At the DFT (r2SCAN) level, B11 TiAu (space group P4/nmm) (r2SCAN structure) shows an areal ballistic conductance for transport normal to the (001) plane of 0.339 ×10¹⁵ S/m², an areal ballistic conductance for transport normal to the (100) plane of 0.634 ×10¹⁵ S/m², an areal ballistic conductance for transport normal to the (110) plane of 0.584 ×10¹⁵ S/m², an areal ballistic conductance for transport normal to the (101) plane of 0.578 ×10¹⁵ S/m² and an areal ballistic conductance for transport normal to the (111) plane of 0.561 ×10¹⁵ S/m².
At the ωB97X-D3(BJ) level, gaseous SnH2(OH2) (name: aquadihydridotin) shows an energy of zero-point vibrations of 0.977 eV, a min. harmonic vib. freq. of 31 cm-1 and a largest harmonic wavenumber of 3910 cm-1.